| compound | symmetry | case | functional | result |
|---|---|---|---|---|
| PtPdGe4 | #166 | - | N12 | electronic density of states near the Fermi level (within about 0.4 eV) 0.403 states/eV per atom |
| SrCF (0 1 0) | #12 | d_slab = 6.1 Å | HSEsol | conduction band minimum below the vacuum level 0.84 eV |